{"formula": "SrPt4Si12", "sg": "Im-3, cubic", "xc": "r2SCAN", "mean Bader basin volume V_Bader of Sr [Å^3]": 17.3, "mean Bader basin volume V_Bader of Pt [Å^3]": 24.0, "mean Bader basin volume V_Bader of Si [Å^3]": 15.2}